{"formula": "Ag2NiSn(100) slab", "sg": "Pmn21", "case": "4.6 Å thick film", "xc": "r2SCAN", "γ_surf [J/m^2]": 0.80}
{"formula": "zinc-blende AlP", "sg": "F-43m", "case": "(110) surface, 17.4 Å film", "xc": "PW91", "remark": "doubtful: it includes the strain energy of another functional's geometry", "γ_surf [J/m^2]": 0.95}
{"formula": "PdAuSn6Bi2(001) slab", "sg": "P2", "case": "17.6 Å thick film", "xc": "PBEsol", "γ_surf [J/m^2]": 0.44}
{"formula": "Heusler Ni2MnSn", "sg": "Fm-3m", "case": "(110) surface, 4.2 Å film", "xc": "PBE", "remark": "doubtful: it includes the strain energy of another functional's geometry", "γ_surf [J/m^2]": 1.37}
{"formula": "hexagonal WO3(11-20) slab", "sg": "P6/mmm", "case": "12.3 Å thick film", "xc": "PBEsol", "γ_surf [J/m^2]": 1.35}
{"formula": "YSc2N3(10-10) slab", "sg": "P-3m1", "case": "8.5 Å thick film", "xc": "PBEsol", "γ_surf [J/m^2]": 3.14}
{"formula": "LuIn3", "sg": "Pm-3m", "case": "(111) surface, 5.2 Å film", "xc": "PBEsol", "γ_surf [J/m^2]": 0.88}
{"formula": "ordered Sc0.8In0.2N(010) slab", "sg": "Immm", "case": "4.5 Å thick film", "xc": "r2SCAN", "γ_surf [J/m^2]": 1.21}
{"formula": "Cs2Se", "sg": "Pnma", "case": "(001) surface, 10.7 Å film", "xc": "PBEsol", "γ_surf [J/m^2]": 0.17}
{"formula": "ZnTe(10-10) slab", "sg": "P63mc", "case": "8.7 Å thick film", "lab value": "ZnTe (F-43m): surface energy 0.56 J/m² ((110) face, fracture energy, fracture experiments)", "xc": "PBEsol", "γ_surf [J/m^2]": 0.55}
{"formula": "NbWO4(100) slab", "sg": "Cmmm", "case": "6.9 Å thick film", "xc": "PET-MAD-S 1.6 (machine-learned potential)", "γ_surf [J/m^2]": 1.82}
{"formula": "CsKO(110) slab", "sg": "F-43m", "case": "9.3 Å thick film", "xc": "PBE+D3(BJ)", "remark": "doubtful: it includes the strain energy of another functional's geometry", "γ_surf [J/m^2]": 0.21}